Simulation summary

- Ca3H5Cl in Cmcm: r²SCAN+SOC spin-splitting energy ΔE (VB) 0.00 meV, α (VB spin splitting) 0.00 eV Å, conduction-band spin splitting Δc 0.00 meV, CB spin-splitting coefficient α 0.00 eV Å
- Sr4BiO7 in P21, monoclinic: DFT-r2SCAN rate of change of the band gap with pressure 1.6 meV/GPa, theoretical volume deformation potential of the band gap aV -0.14 eV, theoretical volume deformation potential of the minimum direct band gap -0.14 eV, log-log slope of magnetic moment versus volume 0.05, modulus of hydrostatic compression 84.8 GPa
- Ag2AlTeSe4 in P1, triclinic: r²SCAN+rVV10 elastic shear modulus 10.3 GPa, elastic modulus (E) 26.9 GPa, transverse contraction ratio 0.31, density ρ 5.55 g cm⁻³, modulus of hydrostatic compression 17.9 GPa, universal anisotropy index A^U 4.4
- Mn2Co in Pnma, orthorhombic: DFT-r2SCAN zz component of the Co electric-field-gradient tensor in its principal axis system -1.47 ×10²¹ V/m², EFG asymmetry parameter η at the Co site 0.66, Co quadrupolar coupling constant CQ (absolute value) 14.9 MHz, maximum cobalt nuclear quadrupole resonance (NQR) frequency 3.05 MHz
- NiPtCuGa in Pmmm: DFT-r2SCAN electron occupation of the 4s subshell per gallium atom 1.3, normalized first moment of the occupied Ga 4s projected density of states about EF -7.28 eV, electron occupation of the 4p subshell per gallium atom 2.4, normalized first moment of the occupied Ga 4p projected density of states about EF -4.63 eV
- SnV2(P2O7)2 in P1: r²SCAN+U magnetic moment per atom 0.19 Bohr magnetons per atom
- KSrPS4 in Pnma: r²SCAN+rVV10 stiffness matrix element C44 9.1 GPa, stiffness matrix element C55 1.0 GPa, stiffness matrix element C66 14.0 GPa
- stannite Cu2CdGeS4: DFT-r2SCAN electron occupation of the 3d subshell per copper atom 9.8, mean energy of the filled copper 3d states measured from the valence band edge -1.79 eV, electron occupation of the 4d subshell per cadmium atom 10, mean energy of the filled cadmium 4d states measured from the valence band edge -8.95 eV, electron occupation of the 4s subshell per germanium atom 1.2, mean energy of the filled germanium 4s states measured from the valence band edge -10.89 eV
- La2ZnAs4 in I-4m2, tetragonal: DFT-r2SCAN N(EF) 0.30 per eV per atom
- YAg3Al in P21/m, monoclinic: DFT-r2SCAN unscreened Drude plasma energy 4.05 eV, lowest unscreened intraband plasma energy over electric-field directions 3.10 eV, lowest bulk plasmon energy 11.29 eV, plasmonic figure of merit −ε′/ε″ at 633 nm 0.75, αs (opaque sample) 34 %, luminous transmittance of a 10 nm thick film 32 %
- KThP3O10 in P212121, orthorhombic: DFT-r2SCAN average Bader volume of K 21.4 Å3, average Bader volume of Th 17.0 Å3, average Bader volume of P 2.9 Å3, average Bader volume of O 16.5 Å3
- Y4As2PS in P2/m: DFT-r2SCAN stiffness matrix element C46 18.7 GPa
- LaY3Al8 in P3m1, trigonal: DFT-r2SCAN NN Al–Al separation 2.73 Å, nearest-neighbour bond length d(Y–Al) 3.23 Å, nearest-neighbour bond length d(La–Al) 3.29 Å
- Hf2MoB2 in Immm, orthorhombic: DFT-r2SCAN atomic volume 13.4 Å3/atom
- LaAg2Al4Si in P4/nmm: DFT-r2SCAN N(EF) 0.23 per eV per atom
- La2YTe4 in I-42d: r²SCAN+rVV10 electron occupation of the 5p subshell per tellurium atom 4.5, normalized first moment of the occupied Te 5p projected density of states about EF -4.00 eV